Formula; Space group; Theory; Enthalpy of formation [eV/atom]
CaPb₂S₃ (calcium lead sulfide); P-3m1; LDA; -1.17
RbAgSiCl₆; P312; HSE; -1.21